Relaxed structures from a DFT study of these cases:
- an O vacancy near the interface of amorphous SiO2 on amorphous InGaZnO4 (model 2)
- an O vacancy with added N near the interface of amorphous SiO2 on amorphous InGaZnO4 (model 2)

They can include metastable forms and reference structures, such as a clean host or a free molecule. Learned potentials proposed many of the starting structures, and made any amorphous part.

A periodic cell (Ga20In20NO149Si35Zn20, charge +5), relaxed in HSE06:
245
Lattice="11 0 0 0 11 0 0 0 26.7144" pbc="T T T"
O 0.719 2.379 0.058
O 7.392 3.642 0.092
O 10.385 10.903 0.141
In 0.051 8.982 0.237
O 3.51 8.994 0.154
In 8.762 6.277 0.418
Zn 0.161 4.151 0.676
O 6.786 6.863 0.82
O 8.745 2.28 0.922
O 6.949 9.51 0.983
Zn 2.706 7.526 1.194
Ga 2.862 10.54 1.209
Zn 0.195 0.995 1.504
O 9.715 7.923 1.482
Zn 2.701 2.721 1.723
O 3.949 6.159 1.672
O 1.483 9.37 1.801
Zn 6.284 0.126 1.926
O 9.364 5.226 2.079
O 4.438 10.749 2.11
O 2.042 1.002 2.29
O 1.216 4.116 2.261
In 5.728 6.238 2.601
Zn 10.697 6.597 2.716
In 8.248 8.941 2.652
O 1.52 6.958 2.815
O 6.597 1.69 2.975
O 3.816 3.445 3.032
O 10.529 1.733 3.201
In 2.826 5.293 3.228
In 8.486 2.204 3.438
O 7.394 7.272 3.524
Ga 1.653 8.664 3.601
O 8.892 10.606 3.569
O 6.773 4.778 3.733
Ga 8.527 5.514 3.831
O 3.506 8.589 3.761
Ga 4.619 10.02 3.821
O 6.458 9.927 3.869
Zn 4.981 2.272 3.988
In 0.401 3.412 4.096
Zn 2.217 0.783 4.228
O 9.359 3.86 4.458
O 4.43 6.113 4.458
O 9.922 6.586 4.508
O 1.081 10.156 4.55
Zn 10.371 0.206 4.71
O 4.081 0.526 4.795
O 1.638 4.824 5.084
Ga 7.594 10.863 5.125
Zn 6.778 8.143 5.247
O 8.718 1.384 5.398
Ga 5.72 4.953 5.351
Ga 3.587 7.572 5.464
O 1.634 7.823 5.499
O 1.681 2.156 5.601
O 4.606 3.425 5.701
O 4.971 8.842 5.907
O 8.165 9.304 6.028
Ga 2.782 3.675 6.074
In 0.117 6.386 6.248
O 6.421 6.509 6.292
O 7.061 4.072 6.417
O 6.422 0.648 6.482
Ga 1.067 9.51 6.455
In 8.998 3.195 6.564
O 10.94 0.035 6.656
In 4.542 10.755 6.753
O 3.754 6.623 7.042
O 9.464 5.274 7.084
Ga 0.75 1.514 7.322
O 2.651 9.901 7.293
Zn 6.076 2.688 7.377
Ga 7.68 5.701 7.386
O 10.811 8.364 7.443
O 10.819 3.05 7.494
Ga 8.97 8.783 7.607
Zn 5.348 7.546 7.661
O 2.733 4.027 7.845
Zn 7.694 0.45 7.95
O 0.96 6.059 8.235
O 7.986 2.296 8.252
O 8.127 7.33 8.314
Ga 2.833 5.88 8.415
O 4.381 0.614 8.637
O 1.614 1.406 8.924
Zn 3.305 2.472 8.884
Zn 0.019 4.443 8.884
O 8.379 10.002 8.861
O 5.341 8.862 8.963
O 5.323 3.029 9.088
O 7.108 5.201 9.101
Ga 0.577 7.838 9.297
In 3.379 9.71 9.27
O 2.478 7.723 9.577
O 4.116 5.766 9.774
Ga 8.621 6.171 9.853
Ga 8.56 2.685 9.979
Ga 5.578 4.625 9.979
O 9.926 1.452 10.096
O 0.467 9.601 10.055
O 9.401 4.381 10.21
O 10.193 7.125 10.227
Zn 9.737 10.503 10.23
Ga 0.675 1.901 10.45
In 6.799 8.853 10.463
In 5.141 1.329 10.581
O 0.948 3.757 10.74
O 3.522 2.581 10.848
O 3.395 10.572 11.123
O 7.282 2.093 11.173
Ga 3.591 7.038 11.169
O 7.752 7.072 11.206
O 5.986 10.608 11.335
O 8.567 9.675 11.602
Ga 2.607 3.874 11.682
O 5.813 4.692 11.789
O 5.214 7.856 11.834
In 1.473 10.08 11.816
Zn 10.484 4.607 11.978
O 0.854 1.087 12.068
O 2.902 5.63 12.224
In 9.53 7.903 12.315
O 2.629 8.228 12.314
In 7.448 0.31 12.582
Zn 6.844 3.343 12.744
In 6.599 6.342 12.825
O 10.703 6.284 12.796
In 4.253 9.586 12.855
Zn 1.355 7.036 13.239
O 0.216 9.016 13.323
O 2.453 3.397 13.437
O 5.996 1.816 13.496
O 8.018 4.701 13.527
O 10.269 3.432 13.619
O 8.901 0.734 13.849
O 2.334 10.448 13.83
In 0.852 2.051 13.904
O 8.049 7.532 13.853
O 5.55 10.455 14.174
In 3.351 5.032 14.289
O 5.163 6.184 14.405
Si 1.028 9.816 14.523
Si 9.104 4.073 14.588
Si 5.494 0.962 14.795
O 0.058 0.036 14.995
O 2.086 6.482 15.083
Si 9.417 10.974 15.148
O 4.04 1.445 15.313
O 8.811 9.504 15.279
O 8.222 3 15.418
Si 8.071 8.09 15.374
O 3.944 8.211 15.59
O 1.537 2.379 15.749
O 9.78 5.009 15.741
Si 5.199 7.188 15.717
O 6.518 8.066 15.842
O 1.341 8.88 15.783
O 6.519 1.131 16.041
Si 2.446 7.745 16.056
Si 3.047 2.354 16.187
O 3.75 3.93 16.16
O 9.098 0.763 16.508
Si 7.903 1.838 16.486
O 8.876 7.278 16.491
O 4.952 6.168 16.944
Si 9.294 5.836 17.051
Si 4.503 4.704 17.433
O 2.491 7.494 17.631
O 3.056 1.974 17.747
O 8.033 5.104 17.743
O 5.757 3.848 17.898
O 7.884 2.44 17.981
O 10.379 6.084 18.227
Si 7.286 3.858 18.42
O 0.664 0.803 18.505
O 3.471 4.836 18.648
Si 1.944 1.777 18.881
Si 2.451 7.932 19.179
O 1.287 3.158 19.402
O 2.927 9.452 19.449
O 9.736 9.885 19.385
Si 10.823 0.071 19.668
Si 10.739 6.569 19.724
O 0.961 7.612 19.694
O 7.36 3.967 20.034
O 2.803 1.063 20.067
Si 3.67 5.466 20.127
O 3.443 7.042 20.07
O 9.575 7.447 20.488
O 10.038 1.169 20.625
O 0.089 5.225 20.593
O 5.179 5.322 20.613
Si 2.504 10.554 20.553
Si 1.186 4.042 20.735
Si 9.223 9.01 20.674
O 0.91 10.424 20.686
O 2.619 4.707 21.094
O 7.65 9.167 21.081
Si 6.356 4.427 21.183
O 5.687 3.154 21.925
Si 9.528 0.51 21.988
O 0.857 2.994 21.961
O 9.819 9.888 21.994
O 3.103 10.375 22.032
O 7.932 0.625 22.196
O 7.12 5.351 22.273
Si 7.221 10.144 22.311
O 5.643 10.21 22.302
Si 4.307 10.724 23.014
O 10.332 1.208 23.313
Si 5.092 2.752 23.341
O 4.488 1.29 23.353
Si 0.568 2.384 23.383
O 9.457 4.949 23.419
Si 8.09 5.782 23.428
O 8.574 7.308 23.45
O 7.702 9.696 23.83
O 3.935 3.769 23.915
O 0.735 6.208 24.141
O 1.661 1.586 24.275
O 6.327 2.935 24.437
O 0.252 3.563 24.419
Si 8.715 8.595 24.399
O 4.059 10.016 24.431
Si 10.658 5.042 24.469
O 3.107 7.578 24.654
O 10.176 9.141 24.811
O 7.377 5.412 24.895
Zn 10.316 0.089 24.981
Si 1.901 6.651 25.183
Si 6.51 4.163 25.439
Si 4.024 8.735 25.37
Si 3.681 4.145 25.464
O 5.57 8.249 25.571
O 2.538 5.235 25.703
Si 1.934 1.749 25.882
O 8.141 8.051 25.86
O 10.171 5.187 26.045
O 5.111 4.612 26.08
O 3.185 2.796 26.271
O 2.307 0.297 26.362
O 1.219 7.313 26.495
N 8.212 2.599 26.629
Si 6.712 8.264 26.676

A periodic cell (Ga20In20NO149Si35Zn20, charge +5), relaxed in HSE06:
245
Lattice="11 0 0 0 11 0 0 0 26.7144" pbc="T T T"
Zn 9.734 1.19 0.121
O 6.815 2.444 0.135
In 10.983 8.912 0.307
In 8.911 6.422 0.37
O 7.092 0.411 0.496
O 6.768 6.562 0.476
Zn 10.64 3.836 0.887
O 9.773 10.478 0.907
Ga 2.652 10.513 1.058
Zn 2.607 7.495 1.157
O 9.476 2.351 1.742
Zn 2.431 2.602 1.716
O 3.945 6.225 1.662
O 9.708 7.87 1.658
O 1.506 9.166 1.79
O 4.299 10.764 1.91
O 9.318 5.145 1.965
Zn 5.809 0.847 2.097
O 1.695 0.868 2.099
O 1.114 4.042 2.213
In 5.697 6.601 2.533
In 8.469 9.388 2.508
Zn 10.643 0.842 2.556
O 3.766 3.368 2.827
Zn 10.603 6.421 2.805
In 8.224 3.531 2.948
O 1.454 6.785 2.951
In 2.89 5.227 3.215
O 7.324 7.75 3.174
O 6.688 2.083 3.367
O 6.528 10.415 3.439
O 6.927 5.134 3.629
O 3.583 8.527 3.627
O 9.113 10.945 3.597
Ga 1.72 8.495 3.659
Ga 4.673 9.999 3.716
Zn 2.05 0.624 4.088
Zn 4.765 2.401 4.123
In 0.375 3.539 4.095
O 0.376 1.555 4.322
Ga 8.161 6.492 4.31
O 4.555 6.19 4.439
O 3.956 0.581 4.478
Ga 7.42 0.715 4.587
O 9.451 3.953 4.554
O 9.919 6.825 4.61
O 1.049 9.924 4.619
O 1.804 4.65 5.128
Zn 10.208 0.154 5.263
Ga 5.812 5.082 5.308
Ga 3.835 7.666 5.534
O 1.893 7.699 5.615
O 4.999 9.2 5.586
O 8.723 1.375 5.739
O 4.684 3.606 5.653
O 7.041 6.749 5.816
Zn 6.78 8.746 5.875
O 8.407 9.604 6.13
O 6.248 0.949 6.204
Ga 2.912 3.661 6.282
In 0.224 6.452 6.311
O 7.129 4.279 6.388
O 2.595 1.835 6.471
Ga 1.245 9.48 6.49
In 4.263 0.269 6.586
In 9.199 3.253 6.553
O 0.174 10.99 6.941
O 4.208 6.703 7.106
O 9.63 5.286 7.165
Zn 6.258 2.736 7.281
Ga 7.849 5.822 7.294
O 2.853 9.855 7.271
Zn 7.95 0.473 7.429
O 0.09 3.065 7.434
Ga 1.037 1.493 7.506
O 10.969 8.373 7.455
Ga 9.173 8.92 7.658
O 2.94 4.221 7.995
O 8.108 2.356 8.175
O 1.096 6.12 8.247
O 8.337 7.402 8.254
Ga 2.978 6.069 8.385
Zn 5.577 7.023 8.521
O 4.501 0.65 8.643
O 8.459 10.174 8.816
Zn 3.401 2.545 8.929
Zn 0.145 4.472 8.855
O 5.504 3.051 8.992
O 6.907 5.559 8.951
O 5.595 8.838 8.953
O 1.749 1.482 9.19
In 3.684 9.727 9.214
Ga 0.708 7.911 9.32
O 2.622 7.79 9.523
O 4.303 5.931 9.777
Ga 8.726 6.281 9.816
Ga 8.582 2.719 9.917
Ga 5.58 4.559 10.011
O 9.373 4.471 10.122
O 0.528 9.658 10.058
O 9.975 1.555 10.159
O 10.319 7.182 10.23
Zn 9.825 10.611 10.179
In 7.017 9.041 10.436
In 5.295 1.385 10.51
Ga 0.686 1.989 10.578
O 3.872 2.921 10.835
O 0.979 3.843 10.79
O 3.523 10.603 11.086
O 7.335 2.167 11.161
Ga 3.71 7.104 11.23
O 7.857 7.179 11.161
O 6.088 10.685 11.356
O 8.696 9.781 11.597
Ga 2.656 3.925 11.696
O 5.986 4.784 11.757
In 1.594 10.154 11.768
O 5.309 7.929 11.878
Zn 10.488 4.664 11.991
O 0.956 1.141 12.149
O 3.004 5.673 12.219
In 9.646 7.993 12.306
O 2.69 8.277 12.282
In 7.534 0.385 12.622
Zn 6.908 3.409 12.752
O 10.76 6.333 12.794
In 6.705 6.442 12.804
In 4.351 9.653 12.853
Zn 1.445 7.039 13.187
O 0.301 9.097 13.27
O 2.52 3.424 13.435
O 6.131 1.88 13.548
O 8.091 4.741 13.544
O 10.311 3.435 13.61
O 8.151 7.611 13.833
O 2.446 10.466 13.817
O 8.996 0.71 13.899
In 0.915 2.1 13.98
O 5.671 10.508 14.164
In 3.47 5.029 14.292
O 5.261 6.205 14.389
Si 1.125 9.843 14.492
Si 9.153 4.071 14.596
Si 5.602 0.999 14.82
O 0.172 0.059 15.025
O 2.156 6.463 15.002
Si 9.528 10.969 15.201
O 4.131 1.467 15.29
Si 8.14 8.108 15.38
O 8.968 9.48 15.373
O 8.283 3.007 15.452
O 3.992 8.203 15.58
O 9.845 4.995 15.732
Si 5.277 7.218 15.698
O 1.402 8.856 15.722
O 1.659 2.453 15.791
O 6.565 8.148 15.775
Si 2.489 7.708 15.999
O 6.6 1.138 16.09
Si 3.175 2.373 16.208
O 3.906 3.936 16.157
O 9.194 0.783 16.543
Si 7.984 1.847 16.536
O 8.806 7.193 16.502
O 5.074 6.199 16.934
Si 9.385 5.805 17.054
Si 4.639 4.732 17.431
O 2.484 7.356 17.551
O 3.211 1.937 17.75
O 5.907 3.912 17.918
O 8.264 5.047 17.942
O 7.959 2.419 18.043
O 10.603 6.123 18.055
O 0.787 0.759 18.374
Si 7.398 3.836 18.535
O 3.577 4.816 18.618
Si 2.054 1.708 18.845
Si 2.507 7.858 19.079
O 9.858 9.74 19.068
O 2.899 9.412 19.206
O 1.41 3.098 19.342
Si 10.855 10.987 19.451
Si 10.823 6.501 19.607
O 1.078 7.498 19.721
O 2.873 0.949 20.039
O 3.592 7.056 19.952
Si 3.704 5.47 20.093
O 7.333 3.878 20.166
O 9.93 1.02 20.326
O 9.589 7.343 20.257
O 0.049 5.124 20.439
Si 9.253 8.912 20.353
Si 2.502 10.42 20.408
O 0.909 10.379 20.535
Si 1.201 4.01 20.647
O 5.168 5.252 20.685
O 7.647 9.047 20.674
O 2.583 4.779 21.017
Si 6.229 4.236 21.266
Si 9.502 0.366 21.741
O 9.801 9.749 21.674
O 3.125 9.946 21.815
O 5.484 2.935 21.873
O 0.853 3.013 21.866
O 7.893 0.398 22.005
Si 7.273 9.895 22.005
O 5.698 9.952 22.175
O 6.835 5.037 22.56
Si 4.293 10.38 22.801
O 10.259 1.101 22.952
O 4.191 0.967 23.057
Si 0.27 2.335 23.171
Si 4.822 2.402 23.221
O 7.902 9.195 23.387
O 9.172 5.667 23.596
Si 7.632 5.438 23.833
O 3.769 3.461 23.902
O 10.431 3.444 23.999
O 1.458 1.775 24.123
O 0.644 5.857 24.138
O 4.182 9.681 24.253
O 6.01 2.288 24.377
Si 10.355 4.964 24.45
O 2.463 7.696 24.468
O 7.207 6.911 24.56
Si 8.086 8.468 24.746
O 7.364 4.447 25.104
Si 1.682 6.484 25.18
Si 3.646 8.523 25.194
Si 3.474 3.886 25.433
O 4.753 7.307 25.423
Si 6.26 3.368 25.509
O 9.42 8.084 25.536
O 2.639 5.23 25.625
Si 1.529 1.607 25.716
Si 6.23 7.381 25.917
O 6.938 8.852 25.872
O 10.005 5.004 26.044
O 4.953 4.047 26.127
O 1.803 0.107 26.194
O 2.744 2.648 26.267
O 0.203 2.249 26.389
N 7.524 1.349 26.626
O 1.049 7.118 26.55
O 3.356 8.982 26.7

A periodic cell (Ga20In20NO149Si35Zn20, charge +4, net moment 1 μB), relaxed in HSE06:
245
Lattice="11 0 0 0 11 0 0 0 26.7144" pbc="T T T"
Zn 9.58 1.277 0.172
O 6.989 2.601 0.226
In 0.01 8.977 0.311
O 7.031 0.406 0.404
In 8.916 6.455 0.383
O 6.772 6.564 0.479
Zn 10.663 3.849 0.884
O 9.851 10.541 0.991
Ga 2.689 10.534 1.076
Zn 2.618 7.513 1.163
O 9.726 7.913 1.645
Zn 2.451 2.626 1.716
O 3.955 6.248 1.676
O 1.539 9.188 1.803
O 9.62 2.421 1.884
O 4.328 10.794 1.923
Zn 5.938 0.801 1.955
O 9.299 5.209 2.007
O 1.743 0.888 2.126
O 1.141 4.095 2.194
Zn 10.696 0.808 2.536
In 5.713 6.618 2.535
In 8.461 9.435 2.465
Zn 10.631 6.478 2.784
O 3.757 3.392 2.855
In 8.194 3.518 2.905
O 1.478 6.817 2.959
In 2.89 5.245 3.224
O 7.364 7.74 3.182
O 6.696 2.057 3.363
O 6.553 10.388 3.449
O 6.904 5.111 3.604
O 3.609 8.553 3.642
O 9.112 10.956 3.614
Ga 1.748 8.527 3.659
Ga 4.689 10.04 3.687
In 0.301 3.55 4.012
Zn 2.071 0.668 4.12
Zn 4.804 2.385 4.077
O 0.392 1.581 4.344
Ga 8.218 6.411 4.254
O 4.562 6.204 4.448
O 3.974 0.59 4.496
Ga 7.452 0.718 4.562
O 9.397 4.008 4.554
O 9.957 6.823 4.608
O 1.068 9.944 4.627
O 1.739 4.648 5.13
Zn 10.225 0.165 5.253
Ga 5.814 5.069 5.285
Ga 3.862 7.692 5.533
O 4.676 3.6 5.626
O 1.917 7.71 5.62
O 5.039 9.208 5.595
O 8.737 1.387 5.741
Zn 6.845 8.723 5.689
O 7.094 6.731 5.765
O 8.425 9.62 6.113
O 6.269 0.951 6.21
Ga 2.897 3.649 6.24
In 0.268 6.412 6.272
O 7.116 4.282 6.398
O 2.596 1.826 6.476
In 9.198 3.258 6.543
Ga 1.25 9.473 6.488
In 4.3 0.238 6.578
O 0.171 10.978 6.95
O 4.219 6.717 7.107
O 9.642 5.287 7.184
Zn 6.256 2.728 7.273
Ga 7.859 5.833 7.266
O 2.86 9.851 7.271
Zn 7.95 0.463 7.401
O 10.974 8.357 7.45
Ga 1.034 1.487 7.495
O 0.071 3.049 7.461
Ga 9.177 8.912 7.626
O 2.955 4.212 7.959
O 8.107 2.351 8.173
O 1.109 6.113 8.238
O 8.325 7.411 8.245
Ga 2.992 6.053 8.365
Zn 5.587 7.038 8.5
O 4.501 0.647 8.64
Zn 0.119 4.483 8.835
O 8.462 10.162 8.805
Zn 3.399 2.536 8.898
O 6.916 5.567 8.942
O 5.512 3.05 8.997
O 5.576 8.836 8.983
O 1.748 1.467 9.184
In 3.671 9.728 9.212
Ga 0.705 7.891 9.297
O 2.621 7.783 9.53
O 4.303 5.923 9.768
Ga 8.711 6.28 9.799
Ga 8.58 2.713 9.907
Ga 5.596 4.57 9.989
O 9.359 4.469 10.132
O 0.53 9.638 10.053
Zn 9.841 10.608 10.149
O 9.97 1.55 10.17
O 10.317 7.162 10.22
In 7.054 9.07 10.387
In 5.29 1.383 10.501
Ga 0.687 1.987 10.564
O 3.845 2.891 10.822
O 0.97 3.839 10.788
O 7.849 7.193 11.146
O 3.518 10.596 11.089
O 7.338 2.164 11.163
Ga 3.692 7.103 11.211
O 6.093 10.681 11.347
O 8.712 9.789 11.584
Ga 2.651 3.917 11.68
O 5.984 4.78 11.744
In 1.587 10.144 11.764
O 5.284 7.91 11.892
Zn 10.474 4.662 11.973
O 0.949 1.134 12.139
O 2.993 5.666 12.207
In 9.64 7.987 12.287
O 2.672 8.269 12.282
In 7.546 0.394 12.596
Zn 6.901 3.408 12.745
O 10.745 6.326 12.796
In 6.688 6.452 12.783
In 4.349 9.64 12.84
Zn 1.433 7.029 13.177
O 0.286 9.091 13.27
O 2.516 3.417 13.424
O 6.127 1.872 13.542
O 8.078 4.739 13.549
O 10.3 3.432 13.605
O 8.141 7.609 13.822
O 2.433 10.46 13.816
O 8.984 0.7 13.903
In 0.907 2.095 13.961
O 5.652 10.498 14.164
In 3.463 5.024 14.275
O 5.257 6.188 14.389
Si 1.113 9.834 14.488
Si 9.143 4.064 14.593
Si 5.593 0.99 14.809
O 0.16 0.046 15.029
O 2.147 6.451 14.999
Si 9.517 10.958 15.203
O 4.122 1.462 15.284
O 8.274 2.996 15.446
Si 8.13 8.096 15.372
O 8.954 9.47 15.378
O 3.985 8.187 15.582
O 9.835 4.978 15.74
Si 5.268 7.2 15.696
O 1.395 8.845 15.718
O 1.644 2.443 15.776
O 6.556 8.131 15.773
Si 2.479 7.696 15.996
O 6.587 1.129 16.084
O 3.892 3.928 16.147
Si 3.16 2.366 16.196
O 9.179 0.773 16.544
Si 7.971 1.839 16.531
O 8.798 7.178 16.492
O 5.064 6.184 16.935
Si 9.366 5.791 17.057
Si 4.62 4.717 17.426
O 2.471 7.349 17.55
O 3.188 1.933 17.739
O 5.885 3.895 17.919
O 8.236 5.038 17.938
O 7.942 2.411 18.037
O 10.577 6.111 18.066
O 0.776 0.738 18.369
Si 7.376 3.823 18.54
O 3.545 4.797 18.602
Si 2.038 1.693 18.84
Si 2.504 7.835 19.083
O 9.846 9.726 19.079
O 2.903 9.387 19.221
O 1.386 3.073 19.352
Si 10.849 10.971 19.455
Si 10.81 6.484 19.619
O 1.076 7.468 19.725
O 3.591 7.025 19.946
O 2.869 0.932 20.023
Si 3.685 5.436 20.086
O 7.32 3.857 20.168
O 9.935 1.013 20.326
O 9.588 7.337 20.275
O 0.027 5.101 20.443
Si 9.246 8.905 20.373
Si 2.501 10.408 20.413
O 0.908 10.358 20.528
Si 1.179 3.985 20.659
O 5.142 5.185 20.666
O 7.643 9.036 20.695
O 2.558 4.763 21.011
Si 6.241 4.239 21.292
Si 9.495 0.369 21.745
O 9.801 9.752 21.683
O 3.119 9.961 21.827
O 0.844 2.997 21.886
O 7.884 0.403 21.981
O 5.556 2.955 21.988
Si 7.261 9.902 22.017
O 5.686 9.962 22.163
O 6.866 5.145 22.496
Si 4.291 10.399 22.813
O 10.241 1.107 22.955
O 4.199 0.984 23.06
Si 0.261 2.329 23.201
Si 4.847 2.405 23.313
O 7.889 9.227 23.404
O 9.161 5.659 23.62
Si 7.609 5.455 23.832
O 3.76 3.461 23.945
O 10.437 3.449 24.022
O 1.433 1.752 24.155
O 0.632 5.866 24.17
O 4.179 9.677 24.25
O 5.97 2.254 24.502
Si 10.342 4.968 24.476
O 2.464 7.693 24.484
O 7.215 6.937 24.561
Si 8.076 8.501 24.767
O 7.273 4.468 25.061
Si 1.679 6.488 25.208
Si 3.655 8.521 25.2
O 4.757 7.299 25.416
Si 3.473 3.884 25.481
O 9.421 8.133 25.545
Si 6.274 3.337 25.636
O 2.627 5.23 25.657
Si 1.488 1.594 25.756
Si 6.232 7.378 25.919
O 6.924 8.853 25.891
O 9.989 5.008 26.07
O 1.79 0.092 26.223
O 4.931 4.031 26.198
O 2.704 2.649 26.294
O 0.161 2.218 26.426
N 7.636 1.379 26.586
O 1.046 7.145 26.567
O 3.379 8.989 26.704

A periodic cell (Ga20In20NO149Si35Zn20, charge +4, net moment 1 μB), relaxed in HSE06:
245
Lattice="11 0 0 0 11 0 0 0 26.7144" pbc="T T T"
Zn 9.452 1.129 0.146
O 3.457 9.04 0.14
In 0.111 9.075 0.082
In 8.729 6.297 0.357
Zn 10.712 3.658 0.747
O 6.725 6.922 0.833
O 6.884 9.585 0.932
O 9.863 10.508 1.022
Zn 2.669 7.535 1.222
Ga 2.636 10.541 1.157
O 9.805 7.793 1.404
O 9.495 2.39 1.74
Zn 2.405 2.598 1.724
O 3.986 6.244 1.72
Zn 6.193 0.241 1.795
O 1.478 9.211 1.845
O 4.308 10.955 1.899
O 1.024 4.092 2.138
O 9.027 5.252 2.144
O 1.721 0.891 2.203
In 8.531 9.215 2.337
Zn 10.66 0.727 2.487
Zn 10.755 6.533 2.575
In 5.731 6.585 2.668
In 8.053 3.309 2.885
O 3.683 3.374 2.861
O 1.558 6.845 2.946
O 6.624 1.79 3.171
In 2.892 5.24 3.219
O 7.495 7.593 3.489
Ga 4.514 10.169 3.586
O 8.93 10.799 3.56
O 6.804 4.972 3.692
Ga 1.647 8.586 3.667
O 6.362 10.169 3.71
O 3.53 8.666 3.767
Ga 8.49 5.949 3.92
Zn 4.782 2.338 4.017
In 0.205 3.594 3.983
O 0.153 1.605 4.232
Zn 1.935 0.807 4.344
O 9.242 4.032 4.472
O 4.494 6.211 4.453
O 10.083 6.681 4.472
O 3.896 0.59 4.574
Ga 7.358 0.577 4.557
O 0.942 9.996 4.649
O 1.65 4.655 5.098
Zn 10.095 0.08 5.187
Zn 6.925 8.597 5.186
Ga 5.752 5.099 5.4
Ga 3.711 7.668 5.492
O 8.654 1.378 5.644
O 4.604 3.584 5.595
O 1.778 7.75 5.586
O 5.059 8.977 5.937
O 8.34 9.555 6.115
O 6.228 0.916 6.202
O 2.307 1.828 6.234
Ga 2.817 3.611 6.181
In 0.231 6.371 6.248
O 6.682 6.703 6.168
O 7.072 4.199 6.441
In 9.066 3.238 6.52
Ga 1.12 9.468 6.506
In 4.376 0.007 6.569
O 0.008 10.957 6.94
O 3.982 6.631 7.037
O 9.566 5.289 7.08
Zn 6.178 2.666 7.305
O 2.734 9.864 7.276
Zn 7.91 0.388 7.35
Ga 0.902 1.473 7.43
Ga 7.782 5.785 7.368
O 10.916 3.017 7.468
Zn 5.551 7.705 7.523
O 10.898 8.318 7.505
Ga 9.073 8.842 7.626
O 2.806 4.12 7.924
O 8.041 2.246 8.166
O 1.056 6.082 8.268
Ga 2.966 5.968 8.397
O 8.346 7.348 8.396
O 4.457 0.626 8.583
Zn 0.154 4.41 8.82
O 8.36 10.102 8.807
Zn 3.343 2.504 8.89
O 5.404 3.071 9.013
O 5.431 8.764 9.033
O 1.69 1.397 9.085
O 7.177 5.278 9.085
In 3.556 9.726 9.203
Ga 0.674 7.812 9.312
O 2.576 7.764 9.543
O 4.179 5.781 9.81
Ga 8.569 2.661 9.866
Ga 5.647 4.653 9.927
Ga 8.7 6.15 9.894
O 0.408 9.534 10.12
Zn 9.758 10.585 10.101
O 9.964 1.506 10.154
O 9.44 4.358 10.182
In 5.267 1.374 10.447
O 10.38 7.008 10.408
In 6.956 8.959 10.374
Ga 0.706 1.929 10.514
O 3.679 2.664 10.849
O 1.008 3.778 10.767
O 7.314 2.134 11.134
Ga 3.718 7.074 11.143
O 3.449 10.603 11.058
O 7.879 7.154 11.211
O 6.026 10.646 11.321
O 8.622 9.783 11.573
Ga 2.696 3.916 11.653
O 5.915 4.759 11.742
In 1.552 10.109 11.749
Zn 10.464 4.456 11.923
O 5.314 7.887 11.863
O 0.884 1.086 12.111
O 2.953 5.682 12.223
O 2.721 8.279 12.238
In 9.557 8.066 12.316
O 10.803 6.293 12.527
In 7.485 0.395 12.556
Zn 6.88 3.393 12.698
In 6.669 6.403 12.793
In 4.363 9.659 12.76
Zn 1.504 7.063 13.131
O 0.287 8.947 13.305
O 2.512 3.422 13.408
O 6.088 1.881 13.524
O 8.094 4.712 13.509
O 10.346 3.483 13.645
O 2.375 10.446 13.781
O 8.936 0.749 13.851
In 0.938 2.063 13.912
O 8.195 7.5 13.864
O 5.601 10.509 14.151
In 3.422 5.031 14.277
O 5.23 6.175 14.381
Si 1.081 9.812 14.484
Si 9.142 4.087 14.604
Si 5.556 1.005 14.793
O 0.103 0.027 14.95
O 2.094 6.492 14.98
Si 9.466 10.985 15.138
O 4.096 1.488 15.294
O 8.885 9.5 15.264
O 8.29 3.011 15.445
Si 8.129 8.097 15.377
O 3.972 8.179 15.57
O 1.597 2.421 15.747
O 9.795 5.069 15.732
Si 5.251 7.19 15.684
O 6.551 8.107 15.743
O 1.387 8.887 15.751
Si 2.463 7.723 16.002
O 6.571 1.146 16.053
Si 3.107 2.377 16.195
O 3.803 3.959 16.16
O 9.153 0.764 16.503
Si 7.957 1.842 16.508
O 8.845 7.285 16.547
O 5.06 6.178 16.924
Si 9.316 5.845 17.085
Si 4.581 4.724 17.427
O 2.468 7.398 17.558
O 3.108 1.961 17.737
O 8.096 5.073 17.802
O 5.82 3.834 17.868
O 7.936 2.425 18.007
O 10.428 6.099 18.219
O 0.678 0.838 18.476
Si 7.323 3.833 18.466
O 3.559 4.873 18.636
Si 1.975 1.781 18.869
Si 2.458 7.931 19.085
O 2.844 9.486 19.235
O 1.389 3.205 19.348
O 9.773 9.829 19.299
Si 10.795 0.076 19.61
Si 10.777 6.56 19.734
O 1.014 7.58 19.681
O 2.829 1.038 20.04
O 3.524 7.127 19.97
O 7.32 3.924 20.08
Si 3.732 5.551 20.102
Si 2.487 10.512 20.444
O 9.912 1.145 20.475
O 9.631 7.445 20.492
O 0.116 5.205 20.574
O 5.245 5.44 20.598
Si 9.252 9.015 20.634
O 0.898 10.454 20.629
Si 1.258 4.058 20.708
O 7.67 9.077 21.029
O 2.662 4.809 21.05
Si 6.286 4.404 21.207
O 5.416 3.176 21.801
O 3.165 10.123 21.838
Si 9.431 0.571 21.912
O 0.979 2.973 21.876
O 9.803 9.948 21.909
O 7.814 0.544 22.098
Si 7.249 10.017 22.299
O 7.044 5.181 22.404
O 5.666 9.937 22.401
Si 4.272 10.519 22.911
O 4.414 1.11 23.093
O 10.121 1.477 23.067
Si 0.485 2.337 23.249
Si 4.897 2.603 23.192
O 9.364 4.772 23.559
Si 8 5.606 23.581
O 8.489 7.125 23.63
O 7.825 9.592 23.779
O 3.705 3.473 23.912
O 1.499 1.37 24.085
O 6.18 2.773 24.228
O 0.412 3.565 24.306
O 0.639 6.162 24.262
O 3.878 9.938 24.359
Si 10.627 4.926 24.543
Si 8.784 8.505 24.453
O 3.077 7.453 24.726
O 10.24 8.911 24.919
O 7.202 5.161 25.025
Si 1.862 6.531 25.272
Si 6.3 3.862 25.376
Si 3.934 8.696 25.361
Si 3.402 3.801 25.464
O 5.508 8.287 25.551
Si 1.456 1.415 25.703
O 2.496 5.085 25.723
O 8.078 8.055 25.901
O 4.896 4.081 26.119
O 10.065 4.999 26.106
O 2.672 2.507 26.238
O 0.085 2.013 26.34
O 1.684 10.939 26.298
N 7.463 1.802 26.572
O 7.25 3.051 26.609
O 1.232 7.237 26.58
Si 6.644 8.304 26.661
